DFT results

Q: What does r2SCAN+rVV10 give for MnI₄ (manganese iodide) [P1̄] (remark: doubtful: the moment doesn't fit the electron count, so bands are partly filled on this k-mesh)?
A: The calculated gap between filled and empty levels is 0.000 eV.

Task: estimate the PBEsol result for the (010) face of orthorhombic ZnGeN₂ [Pna2₁] (t_film = 12.8 Å).
Answer: surface energy 1.8 J/m²

Task: estimate the HSE06 result for potassium substituting for rubidium (5-fold site) in Rb2SiS3 [C2/m, monoclinic] (1 in 12).
Answer: calculated widest gap near the Fermi level 3.924 eV and calculated gap between filled and empty levels 3.924 eV

Task: estimate the r2SCAN result for Ni₃In₂Bi intermetallic [P6̄m2].
Answer: density of states within about 0.4 eV of the Fermi level 0.478 states/eV per atom

Task: estimate the r2SCAN+D3(BJ) result for Zn3GaAlN4 [Cc].
Answer: mean electronic relative permittivity 5.190 and long-wavelength refractive index (mean over directions) 2.278

Q: What does PBEsol give for the (001) face of CrB-type NiB (t_film = 5.9 Å)?
A: The density of states within about 0.2 eV of the Fermi level is 0.333 states/eV per atom.

Task: estimate the PET-OMAD-S (machine-learned potential) result for the (112̄0) face of CuSiAsS [R3m] (t_film = 7.5 Å).
Answer: surface energy 0.6 J/m²

Q: What does PBEsol give for the (100) surface of W7Ag [Cmmm] (4.7 Å film)?
A: The density of states within about 0.2 eV of the Fermi level is 0.772 states/eV per atom.

Q: What does r2SCAN give for Al substituting for Si (site 1 of 2) in CaLaAgSi3 [Fmmm] (1 in 12)?
A: The density of states within about 0.4 eV of the Fermi level is 0.340 states/eV per atom.

Q: What does r2SCAN+SOC give for Pd₂Si (palladium silicide) [Fm3̄m]?
A: The density of states within about 0.4 eV of the Fermi level is 0.436 states/eV per atom.

Q: What does r2SCAN give for the (010) face of HgSn₃SbP [P2₁/m] (t_film = 6.0 Å)?
A: The work function is 4.4 eV.

Task: estimate the LDA (VWN) result for In substituting for Ca (InCa) (site 1 of 3) in Ca₅MgS₆ (calcium magnesium sulfide) [C2/m] (20% In doping) (remark: doubtful).
Answer: net spin moment of the cell 0.001 μB and largest spin moment on one atom 0.000 μB

Task: estimate the HSE06+D3 result for W₂S₂SeTe [Cm].
Answer: lattice constant a 27.04 Å, lattice constant b 3.259 Å, lattice constant c 5.619 Å, density 8.746 g/cm³, mean distance to the nearest neighbour 2.463 Å and β of the conventional cell 101.7 °

Q: What does HISS give for ordered CdS₀.₄Se₀.₆ [R3m]?
A: The calculated band gap is 1.9 eV.

Q: What does PBEsol give for a neutral Ru vacancy in RuRh3 [Pm-3m] (32-atom cell, Rh-rich) (remark: doubtful)?
A: The defect formation energy is 1.4 eV.

Task: estimate the PBEsol result for a neutral Cu-site vacancy (VCu) (site 1 of 3) in CoCu₇ intermetallic [I4/mmm] (supercell of 32 atoms).
Answer: mean outward shift of the defect site's first shell of neighbours -0.029 Å and largest shift of a host atom 0.036 Å

Q: What does r2SCAN+SOC give for PbCd₃S₄ (lead cadmium sulfide) [Cm]?
A: The hole mass (harmonic mean over directions) is 0.946 m_e.

Q: What does r2SCAN give for the (101̄0) face of Ti₂ZnAl₃ intermetallic [P6₃/mmc] (t_film = 4.4 Å)?
A: The density of states within about 0.2 eV of the Fermi level is 0.704 states/eV per atom.

Q: What does BEEF-vdW give for the (010) face of In₂ZrF₆ (indium zirconium fluoride) [C2/m] (t_film = 11.6 Å)?
A: The ionization potential is 6.8 eV.

Q: What does HSE06 give for La3ScAs4Te4 [Pm]?
A: The energy of mixing from ScAsTe and LaAsTe in the Pnma structure is 19.79 meV/atom.

Task: estimate the r2SCAN+rVV10 result for a neutral Pb-on-Hg antisite defect (PbHg) in Pb₂HgS₂I₂ [C2/m] (vs. pure elements, 35 atoms/cell).
Answer: defect formation energy -0.1 eV

Q: What does r2SCAN give for a neutral H interstitial defect (Hᵢ) in MnAu₉Ag₂ intermetallic [P4/mmm] (supercell of 24 atoms) (remark: not the ground state)?
A: The density of states within about 0.4 eV of the Fermi level is 0.287 states/eV per atom, the spin polarisation near the Fermi level is -10.75 %, the net spin moment of the cell is 9.29 μB and the largest spin moment on one atom is 4.452 μB.

Q: What does LDA give for Sb substituting for Se (Sb_Se) (next to 1 Sn and 2 Ta) in VSn₂TaSe₈ (vanadium tin tantalum selenide) [P2/m] (substituted fraction x = 1/16)?
A: The density of states within about 0.4 eV of the Fermi level is 0.503 states/eV per atom, the spin polarisation near the Fermi level is 36.70 %, the net spin moment of the cell is 2.317 μB and the largest spin moment on one atom is 1.221 μB.

Q: What does vdW-DF2 give for a (110) film of Pd₈Te (palladium telluride) (thickness ≈ 12 Å)?
A: The calculated band gap is 0.0 eV.